r²SCAN+rVV10//rev-vdW-DF2 run on elementary step SiCl2F* → SiCl2* + F* on the Si-terminated (011) surface of IrSi (axes b < a < c) (remark: the same calculation in rev-vdW-DF2 missed its lab check) finished: forward activation barrier from the adsorbed reactant = 0.33 eV
rev-vdW-DF2 run on bulk solid Al(C2H7N)H3 (C2H7N structure in SMILES: CNC), molecular solid, P21/c, 4 f.u. per primitive cell (remark: this method missed its lab check on differences between like compounds; probably too high, as the crystal has no thermal expansion or disorder) finished: molar sublimation entropy Δ_subS_m(298 K, 1 bar) = 184 J/(mol K)
HSE06//r²SCAN+rVV10 run on Si(100)-(2×1) slab, one OH plus one H per dimer, every OH on the same row side, after F substitution of 2.5 OH per square nanometre, removal of one surface atom as SiF(g), surface area of 1.18 nm² per cell (remark: not checked against measurements; an upper bound) finished: ΔE_removal at the most favorable site found, with any ligands drawn from the surface = 6.09 eV
r²SCAN+rVV10 run on hydroxylated wurtzite ZnO(0001), with 5.6 bridging OH per nm², after replacing 0.9 OH per nm² by Br, 1.08 nm² cell (remark: a rebuilt layer, which a real surface needn't reach; the polar slab has an unscreened field) finished: change in the vacuum level from the unmodified surface, with potentials aligned deep in the slab = 0.81 eV
r²SCAN+rVV10 run on anatase TiO2 supercell of 16 formula units with 1 Ti replaced by Al and 1 Li added interstitially, lowest in energy of the arrangements tried, cell shape and volume relaxed, space group C2 (remark: not checked against measurements) finished: effective CN of Al atoms = 6, maximum displacement of aluminum atoms from their ideal sites = 0.02 Å, maximum displacement of oxygen atoms from their ideal sites = 0.06 Å, average length of the bonds to lithium = 1.876 Å, shortest Li–X bond (X = any bonded atom) = 1.866 Å, effective CN of Li atoms = 4
transition-state theory on ωB97M-V//r²SCAN+rVV10 run on OH-functionalized 4H-SiC(0001) with one group on each top-layer Si atom, reaction O-H* + Ru(EtCp)2 → O-Ru(EtCp)* + EtCpH (Ru(EtCp)2 = bis(ethylcyclopentadienyl)ruthenium), surface cell area 0.98 nm², p = 10 Pa (remark: r2SCAN+rVV10 missed its lab check on sticking probabilities; a higher saddle may lie on the way; crowded by its periodic images; on the hexagonally stacked one of this polytype's two terraces; the saddle covers only part of the step) finished: Arrhenius activation energy Ea with the adsorbed state as initial state, T = 250 °C = 2.99 eV, decadic logarithm of the rate coefficient in s⁻¹ for reaction out of the adsorbed state at 250 °C = -17.3, log kb (base 10, backward reaction, s⁻¹) at 250 °C = 10.3, log10 of the reactive sticking probability at 250 °C = -27.3
r²SCAN+rVV10 run on polar Pca2₁ Hf0.5Zr0.5O2 containing Lu on 6.25% of cation sites together with compensating O-site vacancies on 1.56% of O sites, (001) layer strained biaxially by -2%, random alloy modelled by a single Hf15Zr15Lu2O63 SQS, no domain walls, long axis as 1 and polarization direction as 3, fluorite taken as the nonpolar reference (remark: not checked against measurements) finished: elastic constant C44 = 90 GPa, elastic constant C55 = 94 GPa, elastic constant C66 = 136 GPa
CCSD(T)//ωB97X-D3(BJ) run on the gas-phase dissociative electron attachment e⁻ + Ga(OiPr) → Ga⁻ + OiPr (remark: not checked against measurements; an atom's spin-orbit lowering may be too small) finished: 0 K thermochemical threshold energy = 3.98 eV
PBEsol on rescaled r²SCAN geometries run on Cu [Fm-3m, no. 225], free-standing (100) slab, 3.04 nm thick,, 17-monolayer film, J ∥ [011], 300 K (remark: not checked against measurements) finished: ballistic-limit G/W = 46.2 G₀/nm, Sharvin conductance per unit area = 1.18 ×10¹⁵ S/m², area-normalized ballistic conductance relative to bulk = 0.999, electrical conductivity normalized to the bulk value for the same constant relaxation time = 0.951
PBE0-D3(BJ)//ωB97X-D3(BJ) run on the gas-phase dissociation Mo(NtBu)2F2 → Mo(NtBu)F2 + NtBu (remark: not checked against measurements) finished: energy required to break the bond at T = 0 K = 4.43 eV
r²SCAN on r²SCAN+rVV10 geometries run on pristine W(110), surface W atom (bonded to 10 W, and to 2 O of the adsorbate; 0.1 Å above the adsorbate-free surface's top heavy atom) beside reacted RuO4 (split into Ru (on W) and 4 × O (on W)), adsorption density 0.88 nm⁻² (remark: other products may be lower) finished: atoms-in-molecules (AIM) charge on W in the ground state = 0.63 e, Q_Bader of W (final state, incl. core-hole charge) = 0.09 e
PBEsol ΔSCF on r²SCAN geometries run on monoclinic HfO2(010) between TiN(001) electrodes with 3.7 more O per nm², O atom (bonded to 1 Al at 1.87 Å, 2 Hf at 2.08 to 2.56 Å and 1 Ti at 2.08 Å; bonded to the added Al; 2.0 Å into the monoclinic HfO2(010) from the electrode's outer plane) at Al on N's site (2.4 Å into the monoclinic HfO2(010) from the electrode's outer plane) in a stack (remark: atoms' shifts narrowly missed their lab check; one small model of the interface; includes a wider rearrangement of the stack; atoms move off their sites) finished: O 1s chemical shift relative to the same atom in the absence of the defect = 0.80 eV, contribution of initial-state effects to the oxygen 1s XPS shift compared with the same atom without the defect = 0.68 eV, O 1s chemical shift due to final-state effects, relative to the same atom in the defect-free system = 0.12 eV